DFT results

## oxidation of the Si–Ge bond in the SiGe cluster model SiH(SiH3)2-GeH3 by H2O2 in aqueous solution, 3 additional explicit water molecules, 1 M etchant, stepwise oxidation
ωB97M-V/SMD//B3LYP-D4 results
remark: this method missed its lab check; the change with temperature is unreliable; ωB97M-V's barriers for Ge and SiGe are far above those from measured etch rates
ΔG‡ at 80 °C (maximum rise in G from the reactants or any prior minimum): 148.8 kJ/mol
log10 of the Eyring rate constant per bond (s⁻¹) at 80 °C and 1 M etchant: -9.1

## Si(OSiH3)3-OH + NH2OH(aq) (Si–O cleavage, attack via the etchant's O, SiO2 cluster model), extra explicit waters: 3, etchant: 1 M, mechanism: associative
ωB97M-V/SMD//B3LYP-D4 results
remark: this method missed its lab check; the change with temperature is unreliable
ΔG‡ at 80 °C (maximum rise in G from the reactants or any prior minimum): 88.5 kJ/mol
log10 of the Eyring rate constant per bond (s⁻¹) at 80 °C and 1 M etchant: -0.2

## Cl⁻ attack on an In(OH)2(H2O)-OIn(OH)2(H2O) cluster representing In2O3 with In–O bond rupture in aqueous medium, 3 additional explicit waters, etchant concentration 1 mol/L, via initial coordination of the entering group to the metal
ωB97M-V/SMD//B3LYP-D4 results
remark: this method missed its lab check; the change with temperature is unreliable; the metal has fewer neighbors than in many solids, so may react far more easily than its film; the metal may hold too few waters; ωB97M-V's barriers on metals are below measured ones; forms with a further bridge, which can be much lower, were left out
ΔG‡ at 80 °C (maximum rise in G from the reactants or any prior minimum): 48.4 kJ/mol
log10 of the Eyring rate constant per bond (s⁻¹) at 80 °C and 1 M etchant: 5.7

## aqueous-phase scission of the germanium–tin bond in Ge(OH)3-SnH3 (a molecular model for GeSn) by HF, extra explicit waters: 3, etchant: 1 M, mechanism: associative
ωB97M-V/SMD//B3LYP-D4 results
remark: this method missed its lab check; the change with temperature is unreliable
ΔG‡ at 80 °C (maximum rise in G from the reactants or any prior minimum): 145.5 kJ/mol
log10 of the Eyring rate constant per bond (s⁻¹) at 80 °C and 1 M etchant: -8.7

## breaking of the silicon-silicon bond in Si(SiH3)3-SiH3 (a molecular model of silicon) by the HF2⁻ ion in water, extra explicit waters: 3, etchant: 1 M, mechanism: associative
ωB97M-V/SMD//B3LYP-D4 results
remark: this method missed its lab check; the change with temperature is unreliable
ΔG‡ at 80 °C (maximum rise in G from the reactants or any prior minimum): 139.3 kJ/mol
log10 of the Eyring rate constant per bond (s⁻¹) at 80 °C and 1 M etchant: -7.7

## aqueous oxidation of the Si-Si bond of Si(OH)3-SiH3 (a cluster model of silicon) by peracetic acid with HF, stepwise oxidation mechanism, with 3 additional explicit waters, etchant as a preformed complex at 1 M
ωB97M-V/SMD//B3LYP-D4 results
remark: this method missed its lab check; the change with temperature is unreliable
ΔG‡ at 80 °C (maximum rise in G from the reactants or any prior minimum): 93.2 kJ/mol
per-bond log10 TST rate (rate in s⁻¹) for 1 M preassociated etchant at T = 80 °C: -0.9

## the aqueous cleavage of the Si-N bond of Si(NH2)3-N(CH3)SiH3 (a cluster model of SiCN) by water, 3 further explicit waters, in pure water, associative path
ωB97M-V/SMD//B3LYP-D4 results
remark: this method missed its lab check; the change with temperature is unreliable; probably overstates the barrier, as another protonated group would leave first; ωB97M-V's Si-N barriers are far below those from measured etch rates
ΔG‡ at 80 °C (maximum rise in G from the reactants or any prior on- or off-path minimum): 93.3 kJ/mol
log₁₀(k_TST/s⁻¹) per bond (pure H₂O, 80 °C): -0.9
ΔG‡ at 160 °C (maximum rise in G from the reactants or any prior on- or off-path minimum): 107.8 kJ/mol
log₁₀(k_TST/s⁻¹) per bond (pure H₂O, 160 °C): 0.0

## acid attack by aqueous H3O⁺ on the silicon nitride model cluster Si(NH2)2F-NHSiH3 with hydrolysis of its Si–N bond, extra explicit waters: 2, etchant: 1 M, mechanism: associative
ωB97M-V/SMD//B3LYP-D4 results
remark: this method missed its lab check; the change with temperature is unreliable; probably overstates the barrier, as another protonated group would leave first; another path, with a much lower barrier, may be taken instead; ωB97M-V's Si-N barriers are far below those from measured etch rates
ΔG‡ at 80 °C (maximum rise in G from the reactants or any prior minimum): 47.5 kJ/mol
log10 of the Eyring rate constant per bond (s⁻¹) at 80 °C and 1 M etchant: 5.8
ΔG‡ at 160 °C (maximum rise in G from the reactants or any prior minimum): 51.1 kJ/mol
log10 of the Eyring rate constant per bond (s⁻¹) at 160 °C and 1 M etchant: 6.8